| compound | space group | method | energy relative to the composition-weighted average of TaCo2Ag and TaCo2Al in their P4/mmm forms [meV atom⁻¹] |
|---|---|---|---|
| Ta2Co4AlAg | Cmmm | PET-OMat-S (machine-learned potential) | -2.653 |